First-principles data

Formula & Symmetry & Functional & Highest vibration at Γ, with the longitudinal shift [cm⁻¹] & Polar coupling factor 1/ε∞ − 1/ε0 \\
\hline
CaMn(CO3)2 & R-3 & r2SCAN+U, with HSE06's ε∞ & 1568 & 0.245 \\